Simulation summary

- (101) CdSnGeAsP surface (space group #1): r²SCAN+rVV10 surface energy 0.82 J/m^2
- SnGeTe2 (space group Pm), (10-1) surface: r2SCAN surface energy 0.24 J/m^2
- (05-54) Ca4NiO6 surface (space group #167), no spin: r2SCAN surface energy 1.43 J/m^2
- CdSnO3 (space group Pnma), (120) surface: r2SCAN surface energy 1.42 J/m^2
- (112) LaMg6Zn2 surface (space group #123): r2SCAN surface energy 0.81 J/m^2
- Sc2Cu2In (space group P4/mbm), (001) surface: r2SCAN surface energy 1.54 J/m^2
- Sc2Si2O7 (space group P21/m), (010) surface: r²SCAN+rVV10 surface energy 1.51 J/m^2
- (20-21) Hf2InC MAX phase surface: r²SCAN+rVV10 surface energy 2.27 J/m^2
- CrP3O9 (space group P-6c2), (10-11) surface: r²SCAN+U (remark: may be polar) surface energy 1.05 J/m^2
- K2Ti8O17 (space group C2/m), (100) surface: r²SCAN+U surface energy 0.56 J/m^2
- (010) monoclinic AlNbO4 surface: r2SCAN surface energy 1.05 J/m^2
- (20-21) RuBe2 surface (space group #194): r2SCAN surface energy 2.69 J/m^2